tetragonal InCu2Rh (P4/mmm) (+2.4% uniaxial deformation along [001]) was studied in HSE06 hybrid DFT (remark: without LO-TO splitting), where its highest zone-center phonon equals 221 cm⁻¹.

monoclinic GaIn3NP2As (Pm) was studied in GFN1-xTB (tight binding), where its highest zone-centre vibration of the computed cell equals 407.3 cm⁻¹.

trigonal Al3CuNiPt (P3m1) (+2.4% uniaxial deformation along [1-100]) was studied in HSE06 hybrid DFT, where its volume equals 13.2 Å³ per atom.

tetragonal CdPb4S3Se2 (I4mm) ((110)-plane biaxial strain: +2.25%) was studied in DFT (PBEsol), where its energy relative to the unstrained cell equals 10.73 meV/atom and its mean in-plane stress, positive in tension equals 2.734 GPa.

trigonal Zn2CdS3 (P31m) was studied in r²SCAN+D3(BJ), where its volume equals 21.1 Å³ per atom.

Within r2SCAN meta-GGA, orthorhombic MoHf2 (Cmcm) (+2% uniaxial deformation along [010]) is found to have a volume of 19.9 Å³ per atom.

Within r2SCAN meta-GGA, L12 Pt3Fe (remark: not the ground state) is found to have a magnetic moment of 1.19 μB per atom. Measurements on Pt3Fe (disordered, Fm-3m) find a saturation moment per atom of 1 μB (disordered by plastic deformation, 24.9 at.% Fe).

Within r2SCAN meta-GGA, InGa6As5Sb2 (Imm2) is found to have a volume of 25.2 Å³ per atom.

monoclinic Au2Pt (C2/m) (-1.2% uniaxial deformation along [100]) was studied in EAM (force field), where its energy relative to the unstrained cell equals 0.630 meV/atom and its uniaxial stress, positive in tension equals -0.831 GPa.

orthorhombic ordered YFe2Si0.5Ge1.5 (Amm2) was studied in r²SCAN+SOC, where its magnetic moment equals 0.86 μB per atom.

Within SG4, monoclinic AlScSi2O7 (C2) is found to have a hole mass (harmonic mean over directions) of 2.460 m_e.

orthorhombic PbLu (Cmcm) (same cell size and shape as ScPb) was studied in DFT-LDA, where its density of states within about 0.2 eV of the Fermi level equals 0.487 states/eV per atom and its mean Fermi velocity equals 5.301 10⁵ m/s.